First-principles data

Y4Ru3In (P4/mmm); HSE06; density of states within about 0.2 eV of the Fermi energy 0.444 states/eV per atom
NaMnSe2 (I-4m2); vdW-DF-cx (remark: doubtful: it includes the strain energy of another functional's geometry); formation energy per atom -0.54 eV/atom